First-principles data

We ran r2SCAN meta-GGA on Sc7Ag2Te2 (space group Imm2) and found that its shortest Sc–Ag bond length is 2.73 Å and its shortest Sc–Te bond length is 2.93 Å. We ran r2SCAN+rVV10 on TlScSnCl6 (space group P312) and found that its shortest Sc–Cl bond length is 2.50 Å, its shortest Sn–Cl bond length is 2.82 Å and its shortest Tl–Cl bond length is 3.15 Å. When Cl$_{8}$Pb$_{2}$Th (space group Cm, monoclinic) is calculated with r2SCAN+rVV10, the shortest Th–Cl bond length is 2.74 Å and the shortest Pb–Cl bond length is 2.91 Å. We ran r2SCAN meta-GGA on Co$_{3}$ZnZr$_{2}$ (space group R$\bar{3}$m, rhombohedral) and found that its Co–Co nearest-neighbor distance is 2.46 Å, its shortest Co–Zn bond length is 2.54 Å and its shortest Zr–Co bond length is 2.87 Å. When Er$_{2}$K$_{3}$Se$_{6}$Y (space group C2/m, monoclinic) is calculated with r2SCAN+rVV10, the shortest Er–Se bond length is 2.85 Å, the shortest Y–Se bond length is 2.87 Å and the shortest K–Se bond length is 3.25 Å. We ran r2SCAN+rVV10 on NpO$_{6}$Pu (space group P$\bar{1}$, triclinic) and found that its shortest Pu–O bond length is 1.79 Å and its shortest Np–O bond length is 1.82 Å. When Br$_{5}$MgNaRb$_{2}$ (space group Cmc2$_{1}$, orthorhombic) is calculated with r2SCAN+rVV10, the shortest Mg–Br bond length is 2.65 Å, the shortest Na–Br bond length is 2.70 Å and the shortest Rb–Br bond length is 3.28 Å. When CuLa$_{2}$Si$_{3}$Zn$_{4}$ (space group P$\bar{4}$m2, tetragonal) is calculated with r2SCAN meta-GGA, the shortest Zn–Si bond length is 2.45 Å, the shortest Cu–Zn bond length is 2.47 Å and the shortest La–Si bond length is 3.20 Å. When KO$_{3}$TiTl (space group C2/c, monoclinic) is calculated with r2SCAN meta-GGA, the shortest Ti–O bond length is 1.79 Å, the shortest K–O bond length is 2.63 Å and the shortest Tl–O bond length is 2.76 Å. When C$_{7}$H$_{14}$Br$_{2}$O$_{3}$ (space group Pmn2$_{1}$, orthorhombic) is calculated with r2SCAN+rVV10, the shortest C–H bond length is 1.08 Å, the shortest C–O bond length is 1.42 Å and the shortest C–Br bond length is 1.94 Å. We ran r2SCAN meta-GGA on Ca2MgCu3Ga4 (space group P-4m2) and found that its shortest Cu–Ga bond length is 2.41 Å, its shortest Mg–Ga bond length is 2.64 Å and its shortest Ca–Cu bond length is 3.14 Å. We ran r2SCAN meta-GGA on CuLa$_{3}$N$_{3}$ (space group P4/mmm, tetragonal) and found that its shortest Cu–N bond length is 1.87 Å and its shortest La–N bond length is 2.49 Å. When Na3LiCe3S8 (space group R-3m) is calculated with r2SCAN meta-GGA, the shortest Ce–S bond length is 2.70 Å, the shortest Li–S bond length is 2.76 Å and the shortest Na–S bond length is 2.88 Å. When HfTi2Ga (space group P4/mmm) is calculated with r2SCAN meta-GGA, the shortest Hf–Ti bond length is 2.91 Å and the shortest Ti–Ga bond length is 2.91 Å. We ran r2SCAN+rVV10 on SbTe$_{4}$Ti (space group C2/m, monoclinic) and found that its shortest Ti–Te bond length is 2.78 Å and its shortest Sb–Te bond length is 2.98 Å. When HfSc$_{2}$TiZr$_{4}$ (space group P4/mmm, tetragonal) is calculated with r2SCAN meta-GGA, the shortest Sc–Zr bond length is 3.16 Å, the shortest Zr–Ti bond length is 3.16 Å and the shortest Sc–Hf bond length is 3.18 Å.